Computed values

## PdAg (P-6m2), neutral Ag-on-Pd antisite, 36-atom cell, Pd-rich
rev-vdW-DF2 results
remark: doubtful: it includes the strain energy of another functional's geometry
E_f: 0.13 eV

## CrVO4-type InPO4 (Cmcm), Pb substituting for In, 1 in 8
hybrid DFT (HSE06) results
computed largest Eg near the Fermi energy: 2.127 eV
computed highest occupied to lowest unoccupied eigenvalue gap: 0.990 eV
total spin moment ms of the cell: 1 Bohr magnetons
maximum local spin moment: 0.236 Bohr magnetons
experiment: undoped InPO4 (orthorhombic, Cmcm): band gap 4.5 eV